Calculated properties

| formula | space group | functional | result |
|---|---|---|---|
| KBrO3 | R3m | DFT (r2SCAN) | maximum phonon frequency ω_max at the Gamma point (no NAC) 800 1/cm; frequency of the most intense Raman mode in the 120–400 cm⁻¹ range 165 1/cm; differential Raman cross-section per unit volume of the most intense peak between 120 and 400 cm⁻¹ 95.4 10⁻⁹ per cm and steradian; total Raman scattering efficiency in the 120–400 cm⁻¹ range (excluding LO modes) 153.1 10⁻⁹ per cm and steradian; area of the most intense Raman band in the 120–400 cm⁻¹ range as a percentage of the full-spectrum area 11 % |
| Li2PdSi3 | P63/mmc | DFT (r2SCAN) | maximum phonon frequency ω_max at the Gamma point (no NAC) 491 1/cm; frequency of the lowest-lying optical mode 142 1/cm; RMS phonon frequency 264 1/cm |